Simulation summary

formula	space group	case	functional	result
trigonal Pt3 Te8 V1	P-3m1, no. 164	-	PBEsol+DMFT	largest screened d-shell local moment in the paramagnetic phase 2.492 μB; largest instantaneous d-electron local moment 2.829 μB
Ni2GeO4	I41/amd	Pt substituting for Ni, 1 in 8	PBEsol+DMFT	largest screened d-shell local moment in the paramagnetic phase 1.884 μB; largest instantaneous d-electron local moment 1.915 μB
Zr4VCN4	I4mm	(110) surface, 9.0 Å film	PBEsol+DMFT	largest screened d-shell local moment in the paramagnetic phase 2.214 μB; largest instantaneous d-electron local moment 2.594 μB
paramontroseite vanadium dioxide	Pnma, no. 62	-	PBEsol+DMFT	largest screened d-shell local moment in the paramagnetic phase 0.694 μB; largest instantaneous d-electron local moment 1.586 μB
orthorhombic As4 Co1 Ni3 Y2	C222, no. 21	Fe atom occupying a Ni lattice site (5-fold site), sublattice concentration 1/9	PBEsol+DMFT	largest screened d-shell local moment in the paramagnetic phase 0.671 μB; largest instantaneous d-electron local moment 1.695 μB
tetragonal Ge1 Mn1 Pr1	P4/nmm, no. 129	-	PBEsol+DMFT	largest screened d-shell local moment in the paramagnetic phase 2.405 μB; largest instantaneous d-electron local moment 2.919 μB
monoclinic S8 Sn2 Ti1 V1	C2/m, no. 12	neutral Sn interstitial, supercell of 24 atoms	PBEsol+DMFT	largest screened d-shell local moment in the paramagnetic phase 1.897 μB; largest instantaneous d-electron local moment 2.360 μB
trigonal C4 Mo1 Nb6 Ta1	P3m1, no. 156	neutral Ta antisite on the Mo site, supercell of 48 atoms	PBEsol+DMFT	largest screened d-shell local moment in the paramagnetic phase 0.093 μB; largest instantaneous d-electron local moment 1.746 μB
tetragonal Fe1 Hf2 Ir1	P4/mmm, no. 123	-	PBEsol+DMFT	largest screened d-shell local moment in the paramagnetic phase 0.870 μB; largest instantaneous d-electron local moment 1.847 μB
Fe2Co3Pt	P-3m1	-	PBEsol+DMFT	largest screened d-shell local moment in the paramagnetic phase 2.548 μB; largest instantaneous d-electron local moment 2.778 μB
Fe2Co3Ni2	C2/m	-	PBEsol+DMFT	largest screened d-shell local moment in the paramagnetic phase 2.192 μB; largest instantaneous d-electron local moment 2.569 μB
(001)-oriented cubic Co4 Ga1 Se8 surface	F-43m, no. 216	5.0 Å slab	PBEsol+DMFT	largest screened d-shell local moment in the paramagnetic phase 0.413 μB; largest instantaneous d-electron local moment 1.502 μB; ratio of the quasiparticle effective mass to the band mass 1.547